Compound & System & Functional & Remark & Wave number (harmonic) [cm-1] & ω_harm (D in place of H) [cm-1] \\
\hline
α-cristobalite SiO2(101) with 4.9 single silanols per nm² & band of the bend of CH bonded to two C and Ir (mixed with the skeletal bend at CH bonded to two C and Ir; rock of CH2 bonded to two C; the 5th highest in wavenumber of 5 such; one mode per cell) at the reacting site after the step O-H* + Ir(MeCp)(chd) → O-Ir(chd)* + MeCpH (chd = 1,3-cyclohexadiene), 1.6 nm² cell & r2SCAN+rVV10 & such values missed their lab check in r2SCAN+rVV10; the product may have lower forms & 851 & 663 \\